Calculated properties

According to PBE+D3(BJ), an As_{Se} center in hexagonal HfSSe [No. 187] (1 in every 8 substituted) has a substitutional energy of 1.96 eV.
According to GGA-PBEsol, a B_{N} center (next to 3 Mo and 3 W) in trigonal Mo₃WN₄ [No. 164] (1 in every 16 substituted) has a substitutional energy of 0.15 eV.
At the DFT-LDA level, an In_{Mo} center (next to 3 S and 3 Te) in trigonal Mo₂SSeTe₂ [No. 156] (1 in every 8 substituted) (remark: doubtful: it includes the strain energy of another functional's geometry) shows a substitutional energy of 3.34 eV.
According to SevenNet-0 (machine-learned potential), a Sb_{As} center in tetragonal Mg₃Li₂As₂S [No. 123] (1 in every 8 substituted) has a substitutional energy of 0.49 eV.
At the r2SCAN meta-GGA level, a Sc_{Hf} center in D023 Al₃Hf [No. 139] (1 in every 10 substituted) shows a substitutional energy of -0.11 eV.
According to r2SCAN meta-GGA, an Al_{Hg} center in triclinic ZnHgCd₂Se₄ [No. 1] (1 in every 4 substituted) (remark: doubtful: it includes the strain energy of another functional's geometry) has a substitutional energy of -0.80 eV.
According to PET-OMat-S+D3(BJ) (machine-learned potential), an I_{Te} center (6-fold site) in rhombohedral InSbSeTe₂ [No. 160] (1 in every 14 substituted) has a substitutional energy of -0.62 eV.
According to GGA-PBE, Pb substituting for Li in LiH [R-3m] (under -2.4% of biaxial strain in the (111) plane, 1 in 16) (remark: doubtful: it includes the strain energy of another functional's geometry) has a substitutional energy of 5.10 eV.